Computed values

crystal & symmetry & case & theory & remark & net spin magnetic moment per cell [μ_B] & largest on-site spin moment [μ_B] \\
\hline
SnPb$_3$O$_6$ & R-3 & In$_\text{Pb}$ (site 1 of 2), 16.7% In substitution & LDA & doubtful: the moment doesn't fit the electron count, so bands are partly filled on this k-mesh & 0.601 & 0.069 \\
CsH$_6$AsC$_2$Se$_2$ & C2/c & neutral V$_\text{As}$, 48-atom simulation cell & r²SCAN+rVV10 & - & 1 & 0.200 \\
Re$_2$SSe$_2$Te & P-1 & Cr$_\text{Re}$ (next to 3 Re, 1 S, 3 Se and 2 Te), substituted fraction x = 1/12 & r²SCAN+D3(BJ) & - & 1 & 2.007 \\
alpha-Ga$_2$O$_3$ & R-3c & W$_\text{Ga}$, substituted fraction x = 1/16 & rev-vdW-DF2 & - & 2.926 & 2.130 \\
Si$_5$CGe$_4$ & I-4 & substitutional vanadium on the silicon site (next to 1 C), substituted fraction x = 1/15 & WC & - & 1 & 0.990 \\
Hg2Zn2S3Se & Cm & Bi substituting for Se, 1 in 4 & r²SCAN & doubtful: the moment doesn't fit the electron count, so bands are partly filled on this k-mesh & 0.778 & 0.188 \\
W$_2$Ba$_3$O$_9$ & R-3c & Re$_\text{W}$, substituted fraction x = 1/4 & AK13 & - & 1 & 0.769 \\
B$_5$P$_2$As$_2$Sb & Imm2 & Hg$_\text{B}$ (next to 2 As and 2 Sb), substituted fraction x = 1/25 & GGA-PBEsol & doubtful: the moment doesn't fit the electron count, so bands are partly filled on this k-mesh & 0.546 & 0.038 \\